Simulation summary

- a-InGaZnO<sub>4</sub> at a low density of 5.53 g/cm³, O atom (bonded to 4 Zn; 2.97 Å from the defect) at an O vacancy (charge +2; the missing O was bonded to 1 In, 1 Ga and 2 Zn; nearest metals Ga at 2.4 Å, In at 2.5 Å, Zn at 2.5 Å, Zn at 2.8 Å and Ga at 3.2 Å): DFT-r2SCAN (remark: such values missed their lab check; a learned potential made the glass) quadrupole coupling C_Q of ¹⁷O 2.93 MHz, field-gradient asymmetry η 0.33